formula, space group, system, functional, remark, result
InGaZnO4, P2/m, "interstitial Ga, Ga and Zn ordered in rows, charge +2, spin 1/2, about Cs symmetry, nucleus: In with 4 O at 2.07 to 2.12 Å, 2 Ga at 2.47 to 2.92 Å and 2 Zn at 2.89 Å, part of the defect and with the most spin", HSE06, this charge is never the stable one; the isotropic part lacks core polarization, "A_iso(¹¹⁵In) 3657 MHz; axial component of the ¹¹⁵In hyperfine tensor, (A∥ − a_iso)/2 81.7 MHz"
the gas-phase dissociative ionization e⁻ + Ga(OEt)2 → Ga(OEt) + OEt⁺ (rearranged) + 2 e⁻, -, -, r²SCAN-D4//ωB97X-D3(BJ), not checked against measurements, thermochemical threshold E_th(0 K) 8.00 eV
the aqueous reaction H2O2 + Si(OH)(GeH3)(SiH3)2 → H2O + Si(OH)(GeH3)(SiH3)(OSiH3), -, "undissociated molecules at 1 mol/L in pure water, no explicit solvent", ωB97M-V/C-PCM//B3LYP-D4, checked against only a few measurements, change in Gibbs energy on reaction at 25 °C -520.9 kJ/mol
a-In-Zn-O (cation ratio In:Zn = 1:3), -, "O atom (neighbours Zn at 1.86 Å (which has 4 O), Zn at 1.91 Å (4 O), Zn at 1.98 Å (4 O); 3.08 Å from the defect) at an O vacancy holding one H (charge +1; as H on metal; the missing O was bonded to 1 In and 3 Zn; nearest metals Zn at 1.9 Å, In at 2.1 Å, Zn at 2.3 Å, Zn at 2.8 Å and Zn at 3.2 Å)", LAK ΔSCF on r²SCAN geometries, "not checked against measurements; a learned potential made the glass; without the cell's charged background, about 0.2 eV higher per unit of positive charge", O 1s core-level shift (CLS) from the mean O binding energy in the pristine film -0.47 eV
Y3Ni4B4C3, I4/mmm, r2SCAN structure, LAK, -, "(ρ₀λ)_a, constant mean free path 18.7 ×10⁻¹⁶ Ω m²; ρ₀λ product along c (constant mean free path approximation) 30.6 ×10⁻¹⁶ Ω m²; ρλ (constant λ, from direction-averaged σ) 21.5 ×10⁻¹⁶ Ω m²"
amorphous Ga2O3, -, "O atom (neighbours Ga at 1.81 Å (which has 5 O), Ga at 1.90 Å (6 O), Ga at 2.23 Å (5 O)), defect-free, quenched sample 3", HSE06 ΔSCF on r²SCAN geometries, not checked against measurements; a learned potential made the glass, O 1s core-level shift (CLS) from the mean O binding energy in the pristine film -1.11 eV
reaction Ru(Me-amd)2(CO)2* → Ru(Me-amd)2(CO)* + CO* on Ru(0001) precovered with 10.1 H per nm², -, "1.59 nm² cell, Me-amd: N,N'-dimethylacetamidinate", rev-vdW-DF2, this method missed its lab check on clean surfaces' barriers; the search may have missed a lower arrangement of the layer; it binds differently on the clean surface, "change in transition-state energy from the clean surface, with both energies relative to the gas 0.52 eV"
the gas-phase dissociative ionization e⁻ + PbOCl2 → PbOCl⁺ (rearranged) + Cl + 2 e⁻, -, -, B2GP-PLYP-D3(BJ)//ωB97X-D3(BJ), not checked against measurements, thermochemical threshold E_th(0 K) 9.99 eV